Simulation summary

1. AsTe (Fm-3m): r2SCAN+rVV10 electronic density of states at the Fermi level N(EF) 0.48 per eV per atom
2. calcium copper nitride CaCuN (C2/c): r2SCAN meta-GGA average QTAIM charge of Ca 1.46 e, average QTAIM charge of Cu 0.18 e, average QTAIM charge of N -1.63 e
3. BaSrMgSbAs (Cmc21): r2SCAN+rVV10 ratio of bulk modulus to shear modulus 1.71, longitudinal acoustic velocity 3.86 km s⁻¹, transverse elastic wave velocity vt 2.21 km s⁻¹, average sound velocity 2.46 km s⁻¹, Debye temp. 228 K, glass limit of κ_lat 0.45 W/(m K)
4. ZrAu (P4/nmm): r2SCAN meta-GGA DOS(EF) (with SOC) 0.52 per eV per atom
5. Sc2Te3 (scandium sesquitelluride) (C2/m): r2SCAN+rVV10 avg. Bader vol. (Sc) 11.7 Å^3, avg. Bader vol. (Te) 41.6 Å^3
6. NpIBr3 (Pmma): r2SCAN+rVV10 electron effective mass along the b axis 5.7 mₑ
7. intermetallic NiRu2Pt2 (I4/mmm): r2SCAN meta-GGA interband contribution to ε2 at 0.5 eV 161, interband contribution to ε2 at 0.75 eV 102, interband contribution to ε2 at 1 eV 80, interband contribution to ε2 at 1.25 eV 58, interband contribution to ε2 at 1.5 eV 53, interband contribution to ε2 at 2 eV 37
8. SrAgIn2 (Cmcm): r2SCAN meta-GGA avg. Bader vol. (Sr) 20.3 Å^3, avg. Bader vol. (Ag) 25.6 Å^3, avg. Bader vol. (In) 29.1 Å^3
9. ruthenium iridium boride RuIrB2 (P-6m2): r2SCAN meta-GGA intraband plasma frequency 5.69 eV, square root of the mean-square Fermi velocity 6.53 ×10⁵ m/s, electrical resistivity times electron MFP 10.4 ×10⁻¹⁶ Ω m², ħω_p,min 3.37 eV, ωp,max 6.55 eV, resistivity scaling figure of merit ρλ for the best axis 7.89 ×10⁻¹⁶ Ω m²
10. Ag7PS6 (P2_13): r2SCAN meta-GGA P-site Vzz 0.60 ×10²¹ V/m², asymmetry parameter η of the P EFG tensor 0.00
11. silver cadmium gallium oxide AgCd2GaO4 (I-42m): HSE06+SOC mh* in the heaviest direction 28 mₑ, m*_DOS,h 7.4 mₑ, 300 K effective density of valence-band states NV 5.1e+20 per cm³
12. Fr3H2Br (P-3m1): r2SCAN+rVV10 avg. Bader vol. (Fr) 46.8 Å^3, avg. Bader vol. (H) 20.4 Å^3, avg. Bader vol. (Br) 46.2 Å^3
13. C22H34MnN6O12 (P-1): r2SCAN+rVV10 elastic constant C24 5.5 GPa, elastic constant C25 1.2 GPa, elastic constant C26 1.4 GPa, elastic constant C34 0.0 GPa, elastic constant C35 -3.4 GPa, elastic constant C36 3.0 GPa
14. LuVO4 (lutetium vanadate) (P4/nbm): r2SCAN shifted to the HSE06 gap refractive index n (λ → ∞) 2.26, ion-clamped dielectric constant 5.12, refractive index n (λ = 589 nm) 2.34, long-wavelength Δn 0.168, Δn at 589 nm 0.187, Abbe number (νd) 21
15. intermetallic Sr3LaMg4 (P4/mmm): r2SCAN meta-GGA (remark: metallic, and in good metals electrons carry most of the heat) ratio of bulk modulus to shear modulus 1.62, longitudinal acoustic velocity 3.78 km s⁻¹, transverse elastic wave velocity vt 2.20 km s⁻¹, average sound velocity 2.44 km s⁻¹, Debye temp. 221 K, glass limit of κ_lat 0.42 W/(m K)
16. KNa2BaFeTi3Si4O18 (P1): r2SCAN+U shifted to the HSE06 gap direct absorption edge (α = 1 μm⁻¹) 4.01 eV, computed absorption onset energy minus bandgap 0.03 eV, direct absorption edge (α = 10 μm⁻¹) 4.48 eV, α_dir(589 nm) 0.00 per μm, ideal solar cell efficiency for a 0.5 μm thick absorber with direct absorption only 0.0 %
17. intermetallic YFeCo (Imma): HSE06 hybrid DFT computed E_gap 0.0 eV
18. CsHF (I4/mmm): r2SCAN+rVV10 shifted to the HSE06 gap direct absorption edge (α = 1 μm⁻¹) 7.81 eV, computed absorption onset energy minus bandgap 0.45 eV, direct absorption edge (α = 10 μm⁻¹) 7.97 eV, α_dir(589 nm) 0.00 per μm, ideal solar cell efficiency for a 0.5 μm thick absorber with direct absorption only 0.0 %
19. niobium vanadium silicide Nb4V2Si5 (Ibam): r2SCAN meta-GGA real relative permittivity (n² − k²) at 633 nm 4.0, ε2 at 633 nm 19
20. AgFe2GaTe4 (I-42m): r2SCAN+rVV10 ratio of bulk modulus to shear modulus 3.22, longitudinal acoustic velocity 3.48 km s⁻¹, transverse elastic wave velocity vt 1.63 km s⁻¹, average sound velocity 1.84 km s⁻¹, Debye temp. 178 K, glass limit of κ_lat 0.40 W/(m K)
21. calcium nickel aluminum silicide CaNiAlSi2 (I-4m2): r2SCAN meta-GGA interband contribution to ε2 at 3 eV 16, interband contribution to ε2 at 5 eV 10
22. Na3Ca2EuBiSb2 (Amm2): r2SCAN+U average europium spin moment with its induced spin polarisation included 6.98 μ_B
23. potassium lanthanum erbium selenide K3LaEr2Se6 (C2/m): r2SCAN+rVV10 electron effective mass along the b axis 0.52 mₑ, electron effective mass along a direction 3° from [100] 0.53 mₑ, me* at 3° from the ab-plane normal 0.71 mₑ
24. SrCrAsO6 (P312): HSE06 hybrid DFT max abs(m) in Cr atomic spheres 0.99 μ_B